{"formula": "polar o-phase (Pca21) ZrO₂ (010) film with 6 layers of metal ions and vacuum on both sides", "case": "polar axis ∥ c, biaxial strain ε = +1.5%, uncapped", "xc": "LDA on r2SCAN+rVV10 geometries", "remark": "not checked against measurements; it may have no barrier to the lower form; only metastable", "surface energy per unit area (mean of both faces, relative to the equally strained crystal) [J/m^2]": 1.84, "relative energy (unstrained monoclinic P21/c bulk taken as zero) [meV per cation]": 610.0, "absolute vacuum-level difference between the two surfaces [eV]": 0.00}
{"formula": "a free-standing (-101) film of 8 cation layers cut from monoclinic (P21/c) HfO2", "case": "with 1 HF taken up on each face per 35 Å² cell", "xc": "r2SCAN+rVV10", "remark": "not checked against measurements", "surface energy per unit area (mean of both faces, relative to the crystal and free HF at 0 K) [J/m^2]": 0.64, "ΔE vs. bulk m-phase (P21/c) and free HF at 0 K [meV per cation]": 172.1, "adsorption energy per HF relative to the bare film (negative if favorable) [eV]": -2.630}